Calculated properties

According to r2SCAN meta-GGA, Ge4 Hf1 Pd4 Zr3 (Cm, monoclinic) has an enthalpy of formation of -0.85 eV/atom.
At the HSE12s level, the (110) facet of Al1 Co1 Rh1 Zn1 (F-43m, cubic) (6.2 Å thick film) shows a computed electronic band gap of 0.00 eV.
At the r2SCAN meta-GGA level, Nb2 Si2 Ta1 (P4/mbm, tetragonal) shows a cell length a of 6.709 angstrom and a c-axis length of 3.503 angstrom.
At the HSE06 hybrid DFT level, As substituting for Si (AsSi) (5-fold site) in La2 Pd4 Sc1 Si3 (C222, orthorhombic) (1 of 9 replaced) (remark: doubtful: it includes the strain energy of another functional's geometry) shows a substitutional energy of -0.55 eV.
According to r²SCAN+D3(BJ), neutral Nb on the Mo site (NbMo) (site 1 of 2) in Mo2 Nb1 Re1 S8 (Pmm2, orthorhombic) (24-atom simulation cell) has an average outward breathing displacement of the defect's nearest neighbours of 0.042 angstrom and a maximum host-atom displacement of 0.051 angstrom.
According to HSE06 hybrid DFT, the (010) facet of F6 O1 Sn4 (P2<sub>1</sub>2<sub>1</sub>2<sub>1</sub>, orthorhombic) (10.7 Å thick film) has an average distance from each atom to its closest neighbor of 2.077 angstrom, a vertical distance between the film's topmost and bottommost nuclei of 10.75 angstrom and a smallest interatomic separation of 2.010 angstrom.
At the HSE06 hybrid DFT level, Te substituting for Sb in Ga3PAsSb (P21) (1 in 8) shows a computed max. energy gap near E<sub>F</sub> of 0.965 eV and a computed energy gap between occupied and unoccupied states of 0.000 eV.
At the HSE06 hybrid DFT level, the (010) surface of Ag2AuGaF6 (C2/m) (12.8 Å film) shows a computed electronic band gap of 3.20 eV.